DFT results

[HSE06 hybrid DFT] Sn5SiGe6 (P3m1, trigonal) (remark: doubtful: it includes the strain energy of another functional's geometry): energy of formation = 0.07 eV/atom